Simulation summary

BiGaSeO6 (space group P-31c), at 600 K by r2SCAN → cutoff frequency for 50% of the phonon heat transport 63 1/cm, cutoff frequency for 90% of the phonon heat transport 322 1/cm
RuGaBiO₆ (space group P4₂nm), at 300 K by r2SCAN → cutoff frequency for 50% of the phonon heat transport 69 1/cm, cutoff frequency for 90% of the phonon heat transport 179 1/cm
ordered Sr₀.₅Ca₀.₅In₂O₄ (space group R3m), at 300 K by r2SCAN → cutoff frequency for 50% of the phonon heat transport 48 1/cm, cutoff frequency for 90% of the phonon heat transport 140 1/cm
FeMn₂Ge₅ (space group P-4n2), at 600 K by r2SCAN → cutoff frequency for 50% of the phonon heat transport 46 1/cm, cutoff frequency for 90% of the phonon heat transport 205 1/cm
GaAgGeO₄ (space group I-4), at 300 K by r2SCAN → cutoff frequency for 50% of the phonon heat transport 37 1/cm, cutoff frequency for 90% of the phonon heat transport 150 1/cm
InBa₃Se₄Br (space group I4/mcm), at 300 K by r²SCAN+rVV10 → cutoff frequency for 50% of the phonon heat transport 37 1/cm, cutoff frequency for 90% of the phonon heat transport 121 1/cm
NdRbP₄O₁₂ (space group C2/c), at 300 K by r2SCAN → cutoff frequency for 50% of the phonon heat transport 49 1/cm, cutoff frequency for 90% of the phonon heat transport 327 1/cm
V₂SnBaO₈ (space group P-3), at 300 K by r2SCAN → cutoff frequency for 50% of the phonon heat transport 82 1/cm, cutoff frequency for 90% of the phonon heat transport 346 1/cm
Sn₂MgO₃ (space group Pnma), at 600 K by r2SCAN → cutoff frequency for 50% of the phonon heat transport 51 1/cm, cutoff frequency for 90% of the phonon heat transport 135 1/cm
MoMg₃N₄ (space group C2/m), at 600 K by r2SCAN → cutoff frequency for 50% of the phonon heat transport 81 1/cm, cutoff frequency for 90% of the phonon heat transport 201 1/cm
KLaTiO4 (space group P4/nmm), at 300 K by r2SCAN → cutoff frequency for 50% of the phonon heat transport 67 1/cm, cutoff frequency for 90% of the phonon heat transport 374 1/cm
fcc Cu, at 600 K by r2SCAN → cutoff frequency for 50% of the phonon heat transport 137 1/cm, cutoff frequency for 90% of the phonon heat transport 195 1/cm
Nd₄Si₃S₁₂ (space group R3c), at 300 K by r2SCAN → cutoff frequency for 50% of the phonon heat transport 42 1/cm, cutoff frequency for 90% of the phonon heat transport 132 1/cm
ordered In₀.₈₇₅Al₀.₁₂₅P (space group F-43m), at 600 K by r²SCAN+rVV10 → cutoff frequency for 50% of the phonon heat transport 42 1/cm, cutoff frequency for 90% of the phonon heat transport 78 1/cm
RbAs (space group P2₁2₁2₁), at 300 K by r²SCAN+rVV10 → cutoff frequency for 50% of the phonon heat transport 26 1/cm, cutoff frequency for 90% of the phonon heat transport 81 1/cm
Lu₃Se₄O₁₂F (space group P6₃), at 300 K by r2SCAN → cutoff frequency for 50% of the phonon heat transport 32 1/cm, cutoff frequency for 90% of the phonon heat transport 109 1/cm
IrScMnO₆ (space group P-31c), at 300 K by r²SCAN+U → cutoff frequency for 50% of the phonon heat transport 83 1/cm, cutoff frequency for 90% of the phonon heat transport 225 1/cm
InCuLa₂S₅ (space group Pnma), at 300 K by r2SCAN → cutoff frequency for 50% of the phonon heat transport 40 1/cm, cutoff frequency for 90% of the phonon heat transport 118 1/cm
Cu₂ThP₂ (space group P-3m1), at 300 K by r2SCAN → cutoff frequency for 50% of the phonon heat transport 69 1/cm, cutoff frequency for 90% of the phonon heat transport 107 1/cm
CrPdAgO₄ (space group Imma), at 600 K by r²SCAN+U → cutoff frequency for 50% of the phonon heat transport 100 1/cm, cutoff frequency for 90% of the phonon heat transport 309 1/cm
YSiBO₅ (space group P3₁), at 300 K by r2SCAN → cutoff frequency for 50% of the phonon heat transport 76 1/cm, cutoff frequency for 90% of the phonon heat transport 430 1/cm
Mg3MnTe4 (space group Pmn21), at 300 K by r²SCAN+rVV10 → cutoff frequency for 50% of the phonon heat transport 30 1/cm, cutoff frequency for 90% of the phonon heat transport 65 1/cm
SnP₂O₇ (space group P-1), at 600 K by r2SCAN → cutoff frequency for 50% of the phonon heat transport 68 1/cm, cutoff frequency for 90% of the phonon heat transport 368 1/cm
YBa₂S₃ (space group C2/m), at 600 K by r²SCAN+rVV10 → cutoff frequency for 50% of the phonon heat transport 49 1/cm, cutoff frequency for 90% of the phonon heat transport 83 1/cm